bare a-Al₂O₃, Ga atom (bonded to 2 C, and to O of the surface) of intact adsorbed GaMe3, adsorption density 0.90 nm⁻² by HSE06 ΔSCF on r²SCAN+rVV10 geometries (remark: not checked against measurements; one small patch, and a learned potential made the glass; partly dissociated, with a bond stretched by over 18%; at best metastable, as a reacted form is lower) => Ga 2p3/2 binding energy shift relative to Ga bonded to 3 C in gas-phase trimethylgallium 0.18 eV
clean (110) surface of In₀.₅Ga₀.₅As, surface Ga atom (bonded to 3 As, and to O of the adsorbate; 0.6 Å below the adsorbate-free surface's top heavy atom) beside intact adsorbed iPrOH, adsorption density 0.69 nm⁻² by PBEsol ΔSCF on r²SCAN+rVV10 geometries (remark: its lab check passed, but had no case like this; the alloy is an ordered stand-in) => ΔBE(Ga 2p3/2) vs. the substrate peak 0.10 eV